* trigonal In₆Rh₂Pt (P3̄m1, no. 164): SOGGA11 average volume per atom 22.1 A^3/atom
* monoclinic Zr₃Pd₂Ni₂Bi₂P₂ (Pm, no. 6): r2SCAN d_avg (P site to first-shell neighbours) 2.436 angstrom
* tetragonal Ti₈Pb (I4/mmm, no. 139): r2SCAN average volume per atom 18.0 A^3/atom
* monoclinic Bi₇PS₁₂ (Pm, no. 6): HSE06+D3 density ρ 6.314 g/cm3, ⟨d_NN⟩ 2.555 angstrom, unit cell dimension a 11.16 angstrom, lattice parameter b 3.889 angstrom, c-axis lattice parameter 11.38 angstrom, conventional-cell β 91.09 deg
* AlB2-type scandium diboride: PBEsol formation energy -0.89 eV per atom [measured: formation enthalpy -63.3 kcal/mol (298 K)]
* tetragonal HfZr₄C₄N (I4/mmm, no. 139): r2SCAN unit cell dimension a 3.302 angstrom, c-axis lattice parameter 23.42 angstrom, density ρ 7.873 g/cm3, ⟨d_NN⟩ 2.305 angstrom
* tetragonal ordered TiFeRhGa₀.₅Al₀.₅ (P4̄m2, no. 115): HSE06 calculated E_gap 1.13 eV
* monoclinic ordered CuGa₀.₅Al₀.₅OSe (C2, no. 5): HSE06 (remark: doubtful) calculated minimum direct energy gap 1.317 eV
* trigonal Cd₆S₂SeTe₃ (P3m1, no. 156): PBEsol average volume per atom 29.9 A^3/atom
* tetragonal TiAu₂ (I4/mmm, no. 139), +3.6% shear strain between [100] and [001]: MACE-MPA-0 (machine-learned potential) elastic strain energy 5.030 meV per atom, shear component of the stress tensor 2.598 GPa
* triclinic CH₃F₂NOS (P1̄, no. 2): HSE06+D3(BJ) calculated minimum direct energy gap 6.801 eV
* tetragonal Ta₂PdSb₃ (P4̄m2, no. 115): TPSS calculated E_gap 0.00 eV